Q: What does HSE06 give for the F-P pair (F(i)–P(C)) in 4H-silicon carbide?
A: The net spin moment (charge 0) is 0 μB.

Task: estimate the HSE06 result for the H-vacancy pair (H(i)–V(Zr)) in HZO (HfZrO4) [Pc] (atomically ordered alloy).
Answer: net spin moment (charge -1) 0 μB and net spin moment (charge -3) 0 μB

Q: What does HSE06 give for the S-C pair (S(N)–C(Ga)) in gallium nitride (GaN) (remark: the host may rearrange around C_Ga–S_N(0))?
A: The net spin moment (charge 0) is 0 μB.

Q: What does HSE06 give for the P-P pair (P(Si)–P(Si)) in zinc-blende SiGe [F-43m] (atomically ordered alloy) (remark: P_Si–P_Si can rearrange into a lower defect)?
A: The net spin moment (charge +1) is 1 μB.